Simulation summary

PBE gives Hf2Ti2C3N [R3m] (+1.6% uniaxial strain along [1-100]) a mean strain normal to the load axis of -0.312 %. r2SCAN predicts that CN2Nb2Ti [P3m1, trigonal] (-1.2% uniaxial strain along [11-20]) has a mean strain normal to the load axis of 0.383 %. PBE predicts that beta-N4Sn3 (+1.5% uniaxial strain along [0001]) has a mean strain normal to the load axis of -0.401 %. PBEsol predicts that AlAs6Ga4In [P3m1, trigonal] (-1% uniaxial strain along [0001]) has a mean strain normal to the load axis of 0.189 %. PBE+D3(BJ) predicts that ordered In0.5Ga0.5Se [R3m, rhombohedral] (+2.4% uniaxial strain along [11-20]) has a mean strain normal to the load axis of -0.649 %. PBEsol gives RhPd [P4/mmm] (-3.6% uniaxial strain along [110]) a mean strain normal to the load axis of 1.443 %. r2SCAN predicts that BaHf2O6Sr [P4/mmm, tetragonal] (+1% uniaxial strain along [110]) has a mean strain normal to the load axis of -0.249 %. LDA gives Be2MgP2 [P-3m1, trigonal] (-0.8% uniaxial strain along [11-20]) a mean strain normal to the load axis of 0.151 %. PBEsol gives MoNTi [I-4m2, tetragonal] (+2% uniaxial strain along [001]) a mean strain normal to the load axis of -0.453 %. PBEsol predicts that AuCu4Pd3 [Pmm2, orthorhombic] (-2% uniaxial strain along [001]) (remark: doubtful) has a mean strain normal to the load axis of 0.714 %. PBEsol predicts that Au7Fe [I4/mmm, tetragonal] (-2% uniaxial strain along [110]) has a mean strain normal to the load axis of 0.930 %. PBEsol gives argutite (GeO2) (-1.5% uniaxial strain along [001]) a mean strain normal to the load axis of 0.548 %.